Formula	Space group	experiment	Functional	Computed E$_{gap}$ [eV]
SrPtS	Pnma	-	r2SCAN+rVV10	0.7
AgGaTeSe	Pna2$_{1}$	-	DD-RSH-CAM with spin-orbit coupling	1.7
β-MgPd3	Pm-3m	-	DFT (r2SCAN)	0.0
NaIO$_{2}$F$_{2}$	Cmcm	-	hybrid DFT (HSE06)	6.0
SrCrO$_{3}$	P4/mmm	-	hybrid DFT (HSE06)	2.0
YCH	C2/m	-	DFT (r2SCAN)	0.0
LuIn$_{3}$	Pm$\bar{3}$m	band gap 0 eV (AuCu3 type, a metal, no gap)	DFT (r2SCAN)	0.0
AgHgVO$_{4}$	C2	-	hybrid DFT (HSE06)	2.8